First-principles data

An O atom (bonded to O of the surface; accepting 2 H bonds from O) of adsorbed atomic O on hydroxylated α-Al2O3(0001), with 15.3 bridging OH per nm² (coverage 0.73 per nm²) was studied in r2SCAN ΔSCF on r2SCAN+rVV10 geometries (remark: not checked against measurements; less sure, as electrons probably drifted into a level that the hole pulls down), where its core-level O 1s binding-energy shift (relative to O bonded to 2 H in gaseous H2O) equals -4.84 eV and its final-state (screening) part of the O 1s shift (relative to O bonded to 2 H in gaseous H2O) equals -3.38 eV.